Relaxed structures from a DFT study of B on Si's site at the perfect screw dislocation in SiC (F-43m)

They can include metastable forms and reference structures, such as a clean host or a free molecule. Learned potentials proposed many of the starting structures, and made any amorphous part.

The defect in the dipole's cell (BC288Si287, charge +1), relaxed in r2SCAN:
576
Lattice="16.3671 -15.1168 1.5399 15.8743 15.1168 -1.5401 0 0 12.3218" pbc="T T T"
Si 23.155 7.863 -0.753
C 10.635 7.196 -0.558
C 21.363 7.257 -0.599
Si 10.639 5.309 -0.511
Si 12.418 7.832 -0.458
Si 19.551 10.423 -0.463
C 14.233 4.709 -0.377
C 19.577 4.759 -0.44
Si 16.004 5.36 -0.374
C 15.998 7.245 -0.409
Si 17.775 7.894 -0.44
C 12.414 9.717 -0.428
C 17.769 9.78 -0.399
Si 14.188 10.366 -0.362
Si 14.258 2.823 -0.266
C 14.167 12.251 -0.248
Si 15.932 12.91 -0.219
C 21.455 -0.281 0.044
Si 17.884 0.341 -0.017
Si 31.353 0.306 0.016
C 15.873 14.795 -0.021
C 10.926 -0.393 0.054
Si 4.423 0.368 0.07
C 19.778 -2.806 0.319
Si 10.879 -2.282 0.3
C 4.374 2.249 0.3
Si 27.693 2.776 0.321
Si 21.556 -2.181 0.399
C 25.909 2.101 0.404
C 9.129 -2.994 0.525
Si 6.147 2.869 0.507
Si 9.096 -4.822 0.6
C 6.142 4.757 0.587
C 23.397 -5.351 0.671
Si 24.06 5.334 0.687
C 24.063 7.22 0.732
C 7.285 -5.371 0.837
Si 7.936 5.344 0.82
C 7.939 7.236 0.777
Si 25.19 -4.761 0.897
C 25.178 -2.869 0.94
C 22.263 4.747 0.912
Si 9.729 7.844 0.938
Si 22.237 2.881 1.013
Si 20.462 7.902 0.98
C 20.462 9.792 1.029
Si 5.423 -2.139 1.144
C 8.273 -0.464 1.124
C 9.804 2.144 1.08
C 11.55 4.686 1.072
Si 13.328 5.329 1.137
Si 18.677 5.389 1.11
C 13.32 7.215 1.098
C 18.678 7.271 1.081
Si 15.097 7.863 1.132
Si 11.509 10.352 1.097
C 3.651 -2.802 1.2
Si 26.961 -2.264 1.201
C 20.474 2.255 1.215
Si 11.573 2.797 1.183
C 16.905 4.738 1.174
C 15.088 9.748 1.168
Si 16.863 10.398 1.168
C 15.161 2.194 1.311
Si 16.921 2.853 1.286
C 16.836 12.283 1.283
C 26.907 -0.391 1.435
Si 9.949 0.266 1.467
Si 15.227 0.308 1.521
Si 28.672 0.27 1.535
Si 20.536 0.386 1.516
C 13.477 -0.351 1.565
C 5.319 -0.258 1.578
C 18.794 -0.288 1.564
Si 1.749 0.338 1.553
C 15.412 -12.923 1.748
Si 17.178 -12.267 1.772
C 17.095 -2.83 1.778
Si 13.521 -2.237 1.754
Si 18.863 -2.174 1.8
C 28.599 2.155 1.806
Si 3.475 2.875 1.843
C 17.154 -10.38 1.879
Si 13.575 -9.796 1.915
Si 18.93 -9.734 1.943
Si 15.347 -7.258 1.921
C 15.339 -5.37 1.886
Si 17.115 -4.719 1.888
C 11.757 -2.891 1.856
C 11.79 -10.448 1.978
C 13.566 -7.908 1.954
C 18.924 -7.846 1.97
C 20.7 -5.321 2.021
Si 11.765 -4.776 1.96
C 22.474 -2.807 2.035
Si 8.183 -2.252 2.011
Si 9.984 -7.292 2.118
Si 20.705 -7.21 2.068
C 9.986 -5.413 2.12
Si 22.486 -4.7 2.146
Si 6.999 0.444 2.108
C 7.053 2.309 2.099
Si 24.934 2.759 2.082
C 24.957 4.664 2.151
Si 23.157 7.874 2.326
Si 6.379 -4.7 2.441
Si 24.241 -2.184 2.404
C 8.857 4.701 2.432
C 26.09 -5.38 2.478
C 6.388 -2.799 2.537
C 24.226 -0.321 2.5
C 23.121 2.152 2.479
Si 8.858 2.806 2.498
Si 21.358 5.391 2.488
C 10.634 7.213 2.514
C 21.363 7.27 2.483
C 19.576 4.766 2.641
Si 10.642 5.321 2.565
Si 12.417 7.842 2.618
Si 17.775 7.891 2.64
C 12.409 9.729 2.646
Si 19.55 10.417 2.616
C 27.855 -2.882 2.745
B 22.98 0.523 2.698
C 14.23 4.704 2.703
Si 16.003 5.357 2.706
C 15.998 7.242 2.671
C 17.769 9.775 2.68
Si 14.186 10.371 2.715
Si 2.728 -2.177 2.806
Si 29.624 -2.237 2.847
C 12.48 2.16 2.787
C 17.821 2.227 2.846
Si 14.251 2.816 2.815
Si 19.574 2.889 2.752
C 14.159 12.257 2.826
Si 15.927 12.911 2.858
C 29.566 -0.353 3.048
Si 25.941 0.279 3
C 10.735 -0.377 3.139
C 2.63 -0.295 3.058
C 16.135 -0.321 3.088
C 21.541 -0.189 3.083
Si 12.536 0.279 3.053
Si 17.877 0.342 3.053
Si 31.33 0.305 3.089
Si 4.365 0.358 3.142
C 15.861 14.796 3.056
C 18.075 -12.892 3.291
Si 14.5 -12.302 3.32
C 14.425 -2.867 3.309
Si 16.187 -2.208 3.281
C 14.476 -10.414 3.431
Si 16.254 -9.762 3.428
Si 14.44 -4.753 3.418
C 19.794 -2.78 3.402
Si 10.837 -2.253 3.38
C 4.371 2.25 3.381
Si 27.678 2.788 3.403
C 19.828 -10.356 3.491
C 16.246 -7.872 3.462
Si 12.667 -7.291 3.512
Si 18.027 -7.224 3.494
C 12.666 -5.405 3.485
C 18.022 -5.331 3.455
Si 19.804 -4.683 3.517
Si 21.578 -2.109 3.464
C 25.893 2.142 3.499
Si 10.882 -9.824 3.563
Si 21.608 -9.723 3.632
C 10.883 -7.938 3.612
C 21.608 -7.838 3.642
C 9.048 -2.823 3.601
Si 6.136 2.924 3.597
Si 9.067 -4.746 3.677
C 6.138 4.786 3.673
Si 23.399 -7.233 3.801
C 23.395 -5.339 3.75
Si 24.059 5.334 3.761
C 24.063 7.221 3.809
C 7.281 -5.351 3.918
Si 7.94 5.351 3.9
C 7.941 7.242 3.855
Si 25.183 -4.731 3.975
C 25.168 -2.836 4.03
Si 22.237 2.875 4.03
C 22.262 4.749 3.984
Si 9.73 7.85 4.015
C 11.545 4.677 4.149
Si 20.459 7.902 4.062
C 20.455 9.785 4.112
Si 5.425 -2.161 4.221
C 9.786 2.117 4.181
Si 13.325 5.325 4.216
Si 18.676 5.389 4.191
C 13.319 7.214 4.173
C 18.676 7.27 4.163
Si 15.097 7.862 4.21
C 15.089 9.749 4.244
Si 11.508 10.359 4.174
Si 16.866 10.399 4.245
C 3.651 -2.813 4.277
Si 26.947 -2.238 4.282
C 20.471 2.268 4.298
Si 11.564 2.782 4.269
C 16.906 4.737 4.256
C 15.162 2.194 4.39
Si 16.921 2.853 4.365
C 16.84 12.286 4.357
C 26.879 -0.36 4.527
Si 20.517 0.398 4.523
C 13.477 -0.354 4.613
C 5.261 -0.294 4.634
C 18.783 -0.284 4.627
Si 1.746 0.338 4.64
Si 15.225 0.307 4.582
Si 28.652 0.281 4.615
Si 6.981 0.416 4.624
Si 9.903 0.241 4.725
C 15.403 -12.925 4.825
Si 13.518 -2.24 4.821
Si 17.173 -12.27 4.85
C 11.754 -2.897 4.912
C 17.095 -2.828 4.86
Si 18.861 -2.17 4.875
C 28.598 2.164 4.883
Si 3.472 2.874 4.925
C 17.153 -10.382 4.959
Si 13.573 -9.793 4.995
Si 18.93 -9.735 5.022
C 13.566 -7.906 5.037
Si 15.347 -7.257 5.002
C 15.34 -5.368 4.969
Si 11.764 -4.779 5.027
Si 17.116 -4.718 4.969
C 11.79 -10.44 5.06
C 18.925 -7.846 5.05
Si 20.707 -7.211 5.147
C 20.704 -5.318 5.102
C 22.495 -2.794 5.136
Si 9.983 -7.293 5.179
C 9.983 -5.413 5.169
Si 22.49 -4.696 5.229
C 7.043 2.24 5.157
Si 24.981 2.798 5.151
C 24.971 4.688 5.234
Si 8.177 -2.303 5.268
Si 23.156 7.866 5.407
Si 6.369 -4.713 5.529
C 23.151 2.282 5.541
C 8.848 4.692 5.509
C 26.09 -5.373 5.557
C 6.37 -2.826 5.639
Si 24.284 -2.263 5.582
C 8.267 -0.473 5.61
Si 8.838 2.798 5.575
Si 10.639 5.31 5.641
Si 21.358 5.39 5.561
C 10.636 7.198 5.586
C 21.363 7.266 5.563
C 19.577 4.766 5.724
Si 12.418 7.836 5.694
Si 17.776 7.894 5.72
C 12.414 9.724 5.718
Si 19.551 10.423 5.698
C 27.854 -2.872 5.823
Si 19.575 2.89 5.831
C 14.234 4.709 5.782
Si 16.006 5.36 5.787
C 15.999 7.246 5.751
C 17.77 9.78 5.761
Si 14.189 10.37 5.791
Si 2.734 -2.172 5.884
Si 29.624 -2.232 5.925
Si 23.005 0.505 5.887
C 12.499 2.164 5.868
C 17.822 2.228 5.93
Si 14.26 2.823 5.895
C 14.169 12.256 5.898
Si 15.934 12.912 5.933
C 24.389 -0.482 6.014
C 2.66 -0.288 6.139
C 29.559 -0.347 6.126
Si 12.621 0.279 6.13
Si 17.872 0.344 6.129
C 15.872 14.797 6.123
C 10.927 -0.393 6.215
C 16.122 -0.318 6.169
C 21.381 -0.258 6.156
Si 26.036 0.271 6.171
Si 31.326 0.307 6.166
Si 4.423 0.367 6.229
C 18.071 -12.892 6.371
Si 14.499 -12.3 6.398
C 14.415 -2.86 6.389
Si 16.181 -2.206 6.36
C 14.477 -10.412 6.509
Si 16.254 -9.762 6.507
C 16.246 -7.874 6.542
C 18.019 -5.337 6.535
Si 14.437 -4.748 6.498
C 19.778 -2.798 6.486
Si 10.88 -2.282 6.46
C 4.373 2.247 6.459
Si 27.698 2.796 6.483
C 19.826 -10.357 6.572
Si 10.89 -9.803 6.643
Si 12.667 -7.281 6.592
Si 18.026 -7.227 6.574
C 12.66 -5.394 6.565
Si 19.798 -4.694 6.599
Si 21.552 -2.153 6.554
C 25.914 2.144 6.579
Si 21.605 -9.72 6.721
C 10.881 -7.915 6.693
C 21.607 -7.837 6.726
C 9.13 -2.993 6.685
Si 6.146 2.866 6.667
C 6.141 4.753 6.746
C 23.404 -5.346 6.836
Si 9.097 -4.821 6.761
Si 24.069 5.342 6.845
Si 23.4 -7.24 6.883
C 7.942 7.225 6.936
C 24.067 7.225 6.894
C 7.286 -5.369 6.998
Si 7.935 5.336 6.98
Si 25.202 -4.771 7.086
Si 22.235 2.921 7.131
C 22.264 4.771 7.071
Si 9.74 7.814 7.094
Si 20.463 7.904 7.143
C 25.203 -2.889 7.179
C 9.805 2.143 7.239
C 11.549 4.685 7.228
C 18.678 7.272 7.245
C 20.462 9.793 7.192
Si 5.424 -2.139 7.304
C 8.274 -0.464 7.285
Si 11.574 2.796 7.342
C 16.907 4.739 7.338
Si 13.327 5.329 7.295
Si 18.679 5.39 7.273
C 13.319 7.216 7.254
Si 15.096 7.864 7.29
C 15.087 9.75 7.325
Si 11.523 10.334 7.254
Si 16.863 10.399 7.327
C 3.651 -2.802 7.359
Si 26.973 -2.26 7.384
C 20.484 2.264 7.382
Si 16.923 2.854 7.45
C 16.836 12.285 7.439
C 15.164 2.195 7.475
Si 9.95 0.265 7.627
Si 20.487 0.391 7.638
C 13.48 -0.35 7.727
C 26.924 -0.373 7.668
C 5.319 -0.259 7.737
C 18.77 -0.288 7.721
Si 1.749 0.338 7.705
Si 15.23 0.31 7.684
Si 28.689 0.281 7.72
C 15.403 -12.923 7.904
Si 17.173 -12.268 7.93
C 17.089 -2.83 7.939
Si 13.522 -2.236 7.915
C 17.152 -10.381 8.039
C 15.338 -5.369 8.047
Si 17.113 -4.72 8.048
C 11.758 -2.889 8.017
Si 18.852 -2.178 7.959
C 28.61 2.166 7.968
Si 3.474 2.873 8.002
C 11.797 -10.434 8.139
Si 13.579 -9.79 8.075
Si 18.929 -9.736 8.103
C 13.568 -7.903 8.115
C 18.925 -7.846 8.131
Si 15.348 -7.256 8.081
Si 11.766 -4.773 8.12
Si 20.708 -7.211 8.229
C 20.707 -5.316 8.184
C 22.512 -2.788 8.224
Si 8.183 -2.252 8.172
Si 25.016 2.797 8.229
Si 9.987 -7.288 8.279
C 9.987 -5.41 8.281
Si 22.501 -4.705 8.313
Si 6.999 0.442 8.268
C 7.052 2.306 8.26
C 24.979 4.683 8.316
Si 23.159 7.875 8.488
C 26.116 -5.434 8.636
Si 6.379 -4.699 8.602
C 23.19 2.243 8.582
C 8.857 4.694 8.594
C 21.366 7.269 8.648
C 6.388 -2.798 8.698
Si 24.321 -2.285 8.725
Si 8.858 2.802 8.659
Si 10.644 5.31 8.727
Si 21.361 5.391 8.651
C 10.639 7.194 8.679
C 19.581 4.765 8.807
C 15.996 7.244 8.832
Si 12.42 7.832 8.78
Si 17.773 7.893 8.801
C 12.416 9.717 8.808
C 17.767 9.777 8.841
Si 19.548 10.417 8.779
C 27.89 -2.897 8.902
Si 23.082 0.453 8.911
C 12.48 2.161 8.948
Si 19.582 2.89 8.919
C 14.228 4.705 8.863
Si 16.002 5.358 8.868
Si 14.19 10.368 8.877
Si 2.729 -2.177 8.965
Si 29.651 -2.238 9.003
C 17.83 2.228 9.013
Si 14.251 2.817 8.977
C 14.171 12.254 8.988
Si 15.936 12.912 9.02
C 29.618 -0.351 9.201
C 2.63 -0.294 9.213
C 21.441 -0.264 9.236
Si 12.537 0.28 9.215
Si 17.882 0.345 9.224
Si 31.361 0.308 9.243
C 15.879 14.798 9.217
C 10.736 -0.376 9.3
C 16.141 -0.319 9.256
Si 26.115 0.269 9.298
Si 4.366 0.358 9.3
C 18.074 -12.892 9.449
Si 16.186 -2.207 9.444
Si 14.509 -12.297 9.481
C 14.425 -2.864 9.471
Si 10.837 -2.252 9.541
C 4.371 2.248 9.54
C 14.48 -10.41 9.591
Si 16.257 -9.761 9.589
C 16.246 -7.873 9.623
C 12.668 -5.401 9.646
C 18.017 -5.338 9.615
Si 14.441 -4.751 9.579
C 19.774 -2.802 9.564
Si 21.549 -2.173 9.64
C 24.437 -0.48 9.639
Si 27.714 2.8 9.571
C 19.826 -10.359 9.651
Si 10.9 -9.807 9.725
Si 12.672 -7.284 9.673
Si 18.025 -7.228 9.654
Si 19.796 -4.7 9.679
C 25.935 2.143 9.667
Si 21.606 -9.73 9.792
C 10.89 -7.928 9.774
C 21.606 -7.847 9.802
Si 9.067 -4.745 9.838
C 9.048 -2.822 9.762
Si 6.135 2.921 9.757
C 6.137 4.782 9.834
C 23.406 -5.367 9.913
Si 24.071 5.336 9.924
Si 23.399 -7.254 9.961
C 7.942 7.229 10.019
C 24.064 7.22 9.97
C 7.282 -5.351 10.08
Si 25.223 -4.838 10.146
C 22.275 4.734 10.147
Si 7.939 5.342 10.062
C 25.258 -3.005 10.212
Si 22.249 2.866 10.244
Si 9.738 7.819 10.188
Si 20.458 7.9 10.225
C 9.785 2.116 10.343
C 11.543 4.675 10.315
C 13.317 7.212 10.339
C 18.675 7.269 10.324
C 20.454 9.784 10.274
Si 11.519 10.331 10.344
C 3.649 -2.813 10.439
Si 5.424 -2.16 10.383
Si 11.563 2.781 10.432
C 16.905 4.738 10.417
Si 13.324 5.324 10.379
Si 18.676 5.389 10.353
Si 15.096 7.862 10.373
C 15.088 9.748 10.409
Si 16.864 10.4 10.409
Si 27.013 -2.292 10.453
C 20.491 2.248 10.465
Si 16.922 2.853 10.529
C 16.839 12.287 10.523
C 15.163 2.195 10.551
C 27.062 -0.399 10.71
Si 15.228 0.308 10.748
Si 20.539 0.381 10.743
C 13.479 -0.353 10.776
C 5.259 -0.293 10.795
C 18.801 -0.29 10.808
Si 1.756 0.339 10.801
Si 28.759 0.276 10.791
Si 6.98 0.416 10.786
Si 9.902 0.241 10.886
C 15.415 -12.922 10.985
Si 17.18 -12.267 11.011
C 17.092 -2.829 11.021
Si 13.518 -2.239 10.984
Si 18.858 -2.181 11.045
C 28.626 2.16 11.047
C 17.155 -10.381 11.12
C 15.339 -5.368 11.13
Si 17.114 -4.72 11.13
C 11.754 -2.896 11.074
Si 3.475 2.874 11.087
C 11.802 -10.433 11.224
Si 13.583 -9.788 11.158
Si 18.93 -9.737 11.184
C 13.57 -7.902 11.198
C 18.923 -7.85 11.211
Si 15.349 -7.255 11.164
Si 11.764 -4.778 11.189
Si 9.985 -7.291 11.341
Si 20.705 -7.221 11.308
C 9.984 -5.412 11.33
C 20.699 -5.331 11.26
C 22.488 -2.829 11.282
C 24.422 -0.51 11.304
C 7.042 2.239 11.319
Si 24.993 2.799 11.323
Si 22.487 -4.726 11.386
Si 8.176 -2.303 11.429
C 24.974 4.685 11.397
Si 24.309 -2.344 11.631
C 26.108 -5.423 11.735
Si 6.368 -4.713 11.691
C 23.18 2.218 11.73
Si 8.838 2.797 11.738
C 8.847 4.692 11.674
Si 21.358 5.377 11.732
C 6.368 -2.826 11.801
C 8.265 -0.473 11.771
C 27.881 -2.904 11.997
Si 2.733 -2.171 12.048
C 12.498 2.164 12.03
Si 19.577 2.883 12.001
Si 29.643 -2.242 12.094
C 17.823 2.225 12.088
Si 26.06 0.229 12.204
Si 23.136 0.421 12.178
C 29.612 -0.356 12.303
C 2.66 -0.287 12.305
C 16.128 -0.319 12.333
Si 12.619 0.279 12.292
C 18.076 -12.891 12.533
Si 16.182 -2.206 12.524
Si 14.516 -12.296 12.563
C 14.416 -2.86 12.551
C 14.483 -10.41 12.672
C 19.827 -10.357 12.733
Si 16.258 -9.761 12.67
C 16.247 -7.874 12.703
Si 18.025 -7.229 12.735
C 12.66 -5.395 12.727
C 18.017 -5.339 12.695
Si 14.437 -4.748 12.66
Si 10.894 -9.805 12.806
Si 12.668 -7.281 12.754
Si 19.795 -4.701 12.758
Si 21.606 -9.721 12.883
C 10.882 -7.916 12.855
C 21.605 -7.839 12.887
Si 23.399 -7.243 13.043
